Simulation summary

Compound	Space group	Theory	Remark	Surface area fraction of the dominant form on the equilibrium crystal shape [%]
enargite-type Cu3S4Sb	-	r2SCAN+rVV10	39% if the elements aren't told apart	25
FeCo6	C2/m	DFT (r2SCAN)	74% if the elements aren't told apart	26